MEAM (force field) run on Fe3 Mn1 Ni1 in R3m, No. 160 finished: elastic constant C44 = 40.66 GPa, Poisson's ratio (Hill average) = 0.364, longitudinal speed of sound in a polycrystal = 5.434 km/s, transverse speed of sound in a polycrystal = 2.514 km/s, elastic Debye temperature = 370.8 K
PET-OMAD-S (machine-learned potential) run on Br6 Cd1 In1 Tl1 in P312, No. 149 finished: elastic constant C44 = 7.58 GPa, Poisson's ratio (Hill average) = 0.339, longitudinal speed of sound in a polycrystal = 2.272 km/s, transverse speed of sound in a polycrystal = 1.121 km/s, elastic Debye temperature = 116.1 K
PET-OMat-S (machine-learned potential) run on Ni2 V1 Zn1 in P4/mmm, No. 123 finished: elastic constant C44 = 107.8 GPa, Poisson's ratio (Hill average) = 0.305, longitudinal speed of sound in a polycrystal = 5.762 km/s, transverse speed of sound in a polycrystal = 3.054 km/s, elastic Debye temperature = 444.3 K
SevenNet-0 (machine-learned potential) run on Ba2SrMg in P4/mmm finished: elastic constant C44 = 6.57 GPa, Poisson's ratio (Hill average) = 0.308, longitudinal speed of sound in a polycrystal = 2.633 km/s, transverse speed of sound in a polycrystal = 1.386 km/s, elastic Debye temperature = 124.7 K
MACE-MPA-0 (machine-learned potential) run on Al1 Ba1 Mg1 Pd1 in R3m, No. 160 finished: elastic constant C44 = 14.95 GPa, Poisson's ratio (Hill average) = 0.275, longitudinal speed of sound in a polycrystal = 3.479 km/s, transverse speed of sound in a polycrystal = 1.937 km/s, elastic Debye temperature = 211.1 K
DFT (PBEsol) run on Au1 Ca1 Pt1 Sr1 in F-43m, No. 216 finished: elastic constant C44 = 23.52 GPa, Poisson's ratio (Hill average) = 0.330, longitudinal speed of sound in a polycrystal = 3.140 km/s, transverse speed of sound in a polycrystal = 1.581 km/s, elastic Debye temperature = 184.8 K
EAM (force field) run on Ti4CoCu3 in I4mm finished: elastic constant C44 = 75.94 GPa, Poisson's ratio (Hill average) = 0.371, longitudinal speed of sound in a polycrystal = 4.978 km/s, transverse speed of sound in a polycrystal = 2.254 km/s, elastic Debye temperature = 309.1 K
vdW-DF3-opt1 run on N2 Rb1 V1 in Fd-3m, No. 227 finished: elastic constant C44 = 52.26 GPa, Poisson's ratio (Hill average) = 0.351
PET-OMAD-S (machine-learned potential) run on Ba1 Cu2 Ga1 S4 in I-42m, No. 121 finished: elastic constant C44 = 22.25 GPa, Poisson's ratio (Hill average) = 0.333, longitudinal speed of sound in a polycrystal = 4.542 km/s, transverse speed of sound in a polycrystal = 2.274 km/s, elastic Debye temperature = 277.7 K
MACE-MPA-0 (machine-learned potential) run on Cd4HgTe5 in I-4m2 finished: elastic constant C44 = 17.91 GPa, Poisson's ratio (Hill average) = 0.338, longitudinal speed of sound in a polycrystal = 2.939 km/s, transverse speed of sound in a polycrystal = 1.456 km/s, elastic Debye temperature = 146.2 K
MACE-MPA-0 (machine-learned potential) run on Hf1 Mo1 Zn1 Zr1 in P4mm, No. 99 finished: elastic constant C44 = 54.18 GPa, Poisson's ratio (Hill average) = 0.303, longitudinal speed of sound in a polycrystal = 4.423 km/s, transverse speed of sound in a polycrystal = 2.352 km/s, elastic Debye temperature = 294.8 K
DFT (PBEsol) run on Cd1 Mg1 Se1 Te1 in R3m, No. 160 finished: elastic constant C44 = 11.71 GPa, Poisson's ratio (Hill average) = 0.353, longitudinal speed of sound in a polycrystal = 3.605 km/s, transverse speed of sound in a polycrystal = 1.719 km/s, elastic Debye temperature = 184.7 K